Computed values

Within r²SCANh, C6H2F4O2 (space group No. 14) (at 0.5 GPa) is found to have a calculated band gap of 4.08 eV.